DFT results

Ar at the Cu Σ3 (111)[1-10] symmetric tilt GB (fcc) (areal solute density 1/0.66 nm⁻²) was studied in DFT-r2SCAN (remark: not checked against measurements), where its ΔE$_{seg}$,FS from substitutional bulk Cu, minimum-energy site on either fracture surface, negative if bound equals -6.03 eV.